Computed values

reconstructed OH-terminated a-InGaZnO4 surface, recoil ejection of Ga from the surface, primary knock-on atom Ga, 1.74 Å deeper than the outermost atom, 4 Ga–O bonds to the slab, directed along the normal toward vacuum, 1.16 nm² cell, 0 K by r2SCAN molecular dynamics (remark: not checked against measurements; a learned potential made the glass) → outward kinetic energy of escaped gallium (estimated, 16.41 eV recoil) 0.49 eV